Calculated properties

r²SCAN+D3(BJ) gives HfTaS2Se2 in Cm, No. 8 a mean interlayer spacing ⟨d⟩ of 6.089 angstrom.